Computed values

Ti2Ir2In (P4/mbm, #127) was studied in LDA (remark: doubtful: it includes the strain energy of another functional's geometry), where its formation energy per atom equals -0.7 eV/atom.

La4Tl3 (R-3, #148) was studied in HSE06, where its formation energy per atom equals -0.5 eV/atom.

Within PET-OMAD-S (machine-learned potential), Nb5Al3C (P63/mcm, #193) is found to have a formation energy per atom of -0.4 eV/atom.

Within r2SCAN, CaGaNO (Pca21, #29) is found to have a formation energy per atom of -1.8 eV/atom.

TiNiC2 (P4/nmm, #129) was studied in HSE06, where its formation energy per atom equals -0.2 eV/atom.

Within HSE06, AlGeNO2 (Imma, #74) (remark: doubtful: it includes the strain energy of another functional's geometry) is found to have a formation energy per atom of -1.3 eV/atom.

LiNbIrTl (F-43m) was studied in RPA@r2SCAN (remark: doubtful: it includes the strain energy of another functional's geometry), where its formation energy per atom equals -0.2 eV/atom.

LuCoC2 (P4/nmm, #129) was studied in PBEsol, where its formation energy per atom equals -0.4 eV/atom.

Within PET-OMat-S (machine-learned potential), Hf4Ru8SnGe3 (Pm-3m, #221) is found to have a formation energy per atom of -0.6 eV/atom.

HgMg3S4 (R3m, #160) was studied in GAM, where its formation energy per atom equals -0.8 eV/atom.

Within r2SCAN+rVV10, Nb5Se2 (I4/mmm, #139) (remark: doubtful: it includes the strain energy of another functional's geometry) is found to have a formation energy per atom of -0.5 eV/atom.

Within SevenNet-l3i5 (machine-learned potential), Ti6W5Al (Immm, #71) is found to have a formation energy per atom of -0.2 eV/atom.

Within HSE06, Ir5Ni3 (I-4m2) (remark: doubtful: it includes the strain energy of another functional's geometry) is found to have a formation energy per atom of 0.2 eV/atom.

Within PBEsol, Zr3SnN (Cmcm, #63) is found to have a formation energy per atom of -1.2 eV/atom.

Within PBEsol, ZrFe2Ge (Fm-3m, #225) is found to have a formation energy per atom of -0.4 eV/atom.

Y2Fe2CGe2 (C2/m, #12) was studied in MACE-MPA-0 (machine-learned potential), where its formation energy per atom equals -0.6 eV/atom.

MgHg4S3Se2 (R3m, #160) was studied in PBEsol, where its formation energy per atom equals -0.4 eV/atom.

ScAsO3 (R3m, #160) was studied in PBEsol, where its formation energy per atom equals -2.4 eV/atom.

Within RPA@PBEsol, FeCoIn (I4mm) (remark: doubtful: it includes the strain energy of another functional's geometry) is found to have a formation energy per atom of 0.1 eV/atom.

Rh5Co (P-3m1, #164) was studied in PBEsol, where its formation energy per atom equals 0.0 eV/atom.

TiS5 (Cmcm, #63) was studied in rev-vdW-DF2, where its formation energy per atom equals -0.8 eV/atom.

Within PBEsol, TiPdPb (F-43m, #216) is found to have a formation energy per atom of -0.3 eV/atom.

HfWS4 (C2/m, #12) was studied in LDA, where its formation energy per atom equals -1.3 eV/atom.

SrCaFeGeO6 (F-43m) was studied in r2SCAN, where its formation energy per atom equals -2.3 eV/atom.

Pt2NiTi3 (R3m, #160) was studied in RPA@r2SCAN, where its formation energy per atom equals -0.3 eV/atom.

Within PBEsol, FeRuO4 (Imm2, #44) is found to have a formation energy per atom of -1.2 eV/atom.

Within PBEsol, CoNi5 (P-62m, #189) is found to have a formation energy per atom of 0.0 eV/atom.

Within PBEsol, Mg2Co2Si3 (C2/m) is found to have a formation energy per atom of -0.5 eV/atom.

Within TM, Au3Cu4Si (P4/mmm, #123) (remark: doubtful: it includes the strain energy of another functional's geometry) is found to have a formation energy per atom of 0.0 eV/atom.

Within r2SCAN, Tl2InBr4Cl (I4mm, #107) is found to have a formation energy per atom of -1.1 eV/atom.

Within MACE-MPA-0+D3(BJ) (machine-learned potential), Al2Te2S3 (C2/m, #12) is found to have a formation energy per atom of -0.6 eV/atom.

Cs5AgO2Te (P4/mmm) was studied in LDA (remark: doubtful: it includes the strain energy of another functional's geometry), where its formation energy per atom equals -1.1 eV/atom.